DFT results

one-shot HSE06 on r2SCAN+rVV10 orbitals and geometries predicts that an unsupported 8-cation-layer Hf0.5Zr0.5O2 (100) slab cleaved from the tetragonal P42/nmc phase (1 NH-for-O substitution(s) per 37 Å² surface cell on each side, layer-by-layer Hf/Zr ordering, indices of the 3.6 × 3.6 × 5.2 Å bulk cell) (remark: not checked against measurements; it may have no barrier to the lower form; only metastable) has a surface energy (mean of both faces, relative to the crystal and free NH3 and H2O at 0 K) of 1.87 J m⁻² and an E_rel w.r.t. bulk monoclinic P21/c, NH3(g) and H2O(g) at 0 K of 666.6 meV per cation.